We ran HISS on the (11-20) surface of TiMoAlC (P63mc) (6.0 Å film) and found that its work function φ is 3.55 eV. We ran LDA on the (110) face of Ir3 Se2 Te4 (C2/m) (7.7-Å-thick slab) and found that its work function φ is 5.09 eV.